Calculated properties

crystal & symmetry & functional & result & measured \\
\hline
ZrNb$_5$C$_4$ & C2/m, no. 12 & r²SCAN & ρ$_{calc}$ 7.43 g/cm^3; E$_{compound}$ − E$_{competing}$ phases 86 meV/atom; energy of cohesion 7.46 eV atom⁻¹; DOS at E$_F$ 0.40 per eV per atom & - \\
Cu$_2$ZnSiTe$_2$S$_2$ & C2, no. 5 & r²SCAN & ρ$_{calc}$ 5.09 g/cm^3; E$_{compound}$ − E$_{competing}$ phases 77 meV/atom; energy of cohesion 3.43 eV atom⁻¹ & - \\
Ag$_5$Au$_3$S$_4$ & P1, no. 1 & r²SCAN & ρ$_{calc}$ 7.69 g/cm^3; E$_{compound}$ − E$_{competing}$ phases 35 meV/atom; energy of cohesion 3.14 eV atom⁻¹ & - \\
TlYSe$_2$ & R-3m, no. 166 & r2SCAN+rVV10 & ρ$_{calc}$ 6.56 g/cm^3; E$_{compound}$ − E$_{competing}$ phases -57 meV/atom; energy of cohesion 4.63 eV atom⁻¹ & TlYSe2 (monoclinic): density 6.34 g/cm³ (X-ray) \\
SrMg$_{14}$FeSi$_8$O$_{32}$ & P-1, no. 2 & r2SCAN+U & ρ$_{calc}$ 3.39 g/cm^3; E$_{compound}$ − E$_{competing}$ phases 39 meV/atom & - \\
GaAlO$_3$ & Pna2$_1$, no. 33 & r2SCAN+rVV10 & ρ$_{calc}$ 5.03 g/cm^3; E$_{compound}$ − E$_{competing}$ phases 28 meV/atom; energy of cohesion 5.80 eV atom⁻¹ & - \\
SrCaCdP$_2$ & Cmc2$_1$, no. 36 & r²SCAN & ρ$_{calc}$ 4.01 g/cm^3; E$_{compound}$ − E$_{competing}$ phases -28 meV/atom; energy of cohesion 3.47 eV atom⁻¹ & - \\
Na2Pd3O4 & Immm & r2SCAN+rVV10 & ρ$_{calc}$ 6.59 g/cm^3; E$_{compound}$ − E$_{competing}$ phases 3 meV/atom; energy of cohesion 4.02 eV atom⁻¹ & density 6.49 g/cm³ (orthorhombic, X-ray density, X-ray diffraction) \\
V$_2$SiO$_5$ & I4$_1$/amd, no. 141 & r²SCAN & ρ$_{calc}$ 3.90 g/cm^3; E$_{compound}$ − E$_{competing}$ phases 6 meV/atom; energy of cohesion 6.31 eV atom⁻¹ & - \\
SrMn2As2 & I4/mmm & r²SCAN & ρ$_{calc}$ 5.28 g/cm^3; E$_{compound}$ − E$_{competing}$ phases 5 meV/atom; energy of cohesion 3.72 eV atom⁻¹ & - \\
Y$_3$IrGa$_3$Ge$_2$ & P-62m, no. 189 & r²SCAN & ρ$_{calc}$ 7.66 g/cm^3; E$_{compound}$ − E$_{competing}$ phases -30 meV/atom; energy of cohesion 4.87 eV atom⁻¹; DOS at E$_F$ 0.22 per eV per atom & - \\
BaRuP & P4/nmm, no. 129 & r2SCAN+rVV10 & ρ$_{calc}$ 5.54 g/cm^3; E$_{compound}$ − E$_{competing}$ phases -1 meV/atom; energy of cohesion 5.13 eV atom⁻¹; DOS at E$_F$ 0.59 per eV per atom & - \\
ordered Hg$_{0.5}$Cd$_{0.5}$Te & P-4m2, no. 115 & r²SCAN & ρ$_{calc}$ 6.67 g/cm^3; E$_{compound}$ − E$_{competing}$ phases 5 meV/atom; energy of cohesion 1.90 eV atom⁻¹ & - \\
Nb$_8$Mo$_7$SbO$_{32}$ & Fmm2, no. 42 & HSE & ρ$_{calc}$ 5.92 g/cm^3; E$_{compound}$ − E$_{competing}$ phases 67 meV/atom & - \\
Y$_3$Rh$_5$Ga$_2$ & R-3m, no. 166 & r²SCAN & ρ$_{calc}$ 8.73 g/cm^3; E$_{compound}$ − E$_{competing}$ phases 2 meV/atom; energy of cohesion 5.42 eV atom⁻¹; DOS at E$_F$ 0.43 per eV per atom & - \\
BaCa2Pd & Cmcm & r2SCAN+rVV10 & ρ$_{calc}$ 3.80 g/cm^3; E$_{compound}$ − E$_{competing}$ phases 35 meV/atom; energy of cohesion 3.13 eV atom⁻¹; DOS at E$_F$ 0.49 per eV per atom & - \\
Ag$_2$BeGeTe$_4$ & I-4, no. 82 & r2SCAN+rVV10 & ρ$_{calc}$ 5.94 g/cm^3; E$_{compound}$ − E$_{competing}$ phases 1 meV/atom; energy of cohesion 3.20 eV atom⁻¹ & - \\
InTi7Si8O28 & C2 & r2SCAN+U & ρ$_{calc}$ 3.79 g/cm^3 & - \\
ordered CdSe$_{0.5}$S$_{0.5}$ & P3m1, no. 156 & r²SCAN & ρ$_{calc}$ 5.16 g/cm^3; E$_{compound}$ − E$_{competing}$ phases 8 meV/atom; energy of cohesion 2.68 eV atom⁻¹ & - \\
CaB2C2 & I4/mcm & r²SCAN & ρ$_{calc}$ 2.70 g/cm^3; E$_{compound}$ − E$_{competing}$ phases -68 meV/atom; energy of cohesion 6.36 eV atom⁻¹ & - \\
Zr$_2$ZnAs & P2$_1$/m, no. 11 & r²SCAN & ρ$_{calc}$ 7.22 g/cm^3; E$_{compound}$ − E$_{competing}$ phases 39 meV/atom; energy of cohesion 4.78 eV atom⁻¹; DOS at E$_F$ 0.44 per eV per atom & - \\
In$_{17}$WMo$_3$O$_{36}$ & P1, no. 1 & r²SCAN & ρ$_{calc}$ 7.16 g/cm^3; E$_{compound}$ − E$_{competing}$ phases 55 meV/atom; energy of cohesion 4.82 eV atom⁻¹ & - \\
TiXe$_{15}$N$_{16}$H$_{16}$O$_{48}$F$_{32}$ & Cm, no. 8 & r2SCAN+D4 & ρ$_{calc}$ 3.18 g/cm^3; E$_{compound}$ − E$_{competing}$ phases 151 meV/atom; DOS at E$_F$ 0.11 per eV per atom & - \\
LiGaMo$_2$O$_8$ & P-1, no. 2 & r2SCAN+rVV10 & ρ$_{calc}$ 4.33 g/cm^3; E$_{compound}$ − E$_{competing}$ phases 2 meV/atom; energy of cohesion 5.44 eV atom⁻¹ & LiGaMo2O8 (phase not stated): density 4.13 g/cm³ (single crystal) \\